Computed values

Calculations on aluminium (Al) in Fm-3m (uniaxial strain ε$_{zz}$, z ⊥ (111), ε$_{xx}$ = ε$_{yy}$ = ε$_{xy}$ = 0) with r²SCAN yield a longitudinal elastic constant C$_{L}$ in the small-strain limit of 158 GPa. With r²SCAN, we obtain for ruthenium monoaluminide (RuAl) in Pm-3m (uniaxial strain ε$_{zz}$, z ⊥ (111), ε$_{xx}$ = ε$_{yy}$ = ε$_{xy}$ = 0) a longitudinal elastic constant C$_{L}$ in the small-strain limit of 400 GPa. Calculations on iridium (Ir) in Fm-3m (uniaxial strain ε$_{zz}$, z ⊥ (100), ε$_{xx}$ = ε$_{yy}$ = ε$_{xy}$ = 0) with r²SCAN yield a longitudinal elastic constant C$_{L}$ in the small-strain limit of 634 GPa. With r²SCAN, we obtain for carbon (C) in Fd-3m (uniaxial strain ε$_{zz}$, z ⊥ (110), ε$_{xx}$ = ε$_{yy}$ = ε$_{xy}$ = 0) a longitudinal elastic constant C$_{L}$ in the small-strain limit of 1209 GPa. Calculations on moly disilicide (MoSi$_{2}$) in I4/mmm (C11b structure, uniaxial strain perpendicular to (110), in-plane lattice parameters fixed) with r²SCAN yield a longitudinal elastic constant C$_{L}$ in the small-strain limit of 471 GPa. With r²SCAN, we obtain for lithium metaniobate (LiNbO$_{3}$) in R3c (LiNbO$_{3}$ prototype, uniaxial deformation normal to the (0001) plane, zero transverse strain) a longitudinal elastic constant C$_{L}$ in the small-strain limit of 242 GPa.